We ran harmonic transition-state theory on RPBE//rev-vdW-DF2 on the reaction Ru(C2H5)Cp(CO)2* + H* → Ru(C2H5)(CO)2* + CpH* on Ru(0001) (remark: only an estimate, as no saddle converged) and found that its lg(k_f/s⁻¹) at 200 °C, site-normalised, unit coverages is 2.0, its lg(k_f/s⁻¹) at 300 °C, site-normalised, unit coverages is 4.2, its lg(k_f/s⁻¹) at 400 °C, site-normalised, unit coverages is 5.8 and its log10 of the reverse rate constant in s⁻¹ at 300 °C, per site at unit coverages is -2.8. When MoN(CO)2(a) → Mo(CO)2(a) + N(a) on the Mo(110) facet is calculated with harmonic transition-state theory on RPBE//rev-vdW-DF2, the lg(k_fwd/s⁻¹) at 200 °C is 4.3, the lg(k_fwd/s⁻¹) at 300 °C is 5.8, the lg(k_fwd/s⁻¹) at 400 °C is 6.8 and the log10 of the reverse rate constant in s⁻¹ at 300 °C, per site at unit coverages is 7.3. We ran harmonic transition-state theory on r2SCAN+rVV10//rev-vdW-DF2 on decomposition of adsorbed CC(O)CHC(C)O to adsorbed CC(O)CHCO and adsorbed atomic carbon on the Rh(211) surface (remark: the same calculation in rev-vdW-DF2 missed its lab check on barriers; a much lower path may exist; the slab's lower magnetic state isn't used) and found that its lg(k_fwd/s⁻¹) at 200 °C is -3.0, its lg(k_fwd/s⁻¹) at 300 °C is 0.1, its lg(k_fwd/s⁻¹) at 400 °C is 2.3 and its log10 of the reverse rate constant in s⁻¹ at 300 °C, per site at unit coverages is -2.0. When the reaction Ir(C2H5)F5* → Ir(C2H4)F5* + H* on Ir(111) is calculated with harmonic transition-state theory on r2SCAN+rVV10//rev-vdW-DF2 (remark: the same calculation in rev-vdW-DF2 missed its lab check on barriers; further bonds break past the saddle), the lg(k_fwd/s⁻¹) at 200 °C is 4.8, the lg(k_fwd/s⁻¹) at 300 °C is 6.1, the lg(k_fwd/s⁻¹) at 400 °C is 7.0 and the log10 of the reverse rate constant in s⁻¹ at 300 °C, per site at unit coverages is 2.5.